DFT results

Calculations on Pd on Bi's site in rhombohedral Bi2Se3 (space group R-3m) with HSE06 yield a shortest Pd–Se bond length, q = +1 of 2.52 Å, a distance of the Pd atom from the lattice site, charge +1 of 0.36 Å, a shortest Pd–Se bond length, q = 0 of 2.52 Å, a distance of the Pd atom from the lattice site, charge 0 of 0.31 Å, a shortest Pd–Se bond length, q = -1 of 2.50 Å and a distance of the Pd atom from the lattice site, charge -1 of 0.32 Å.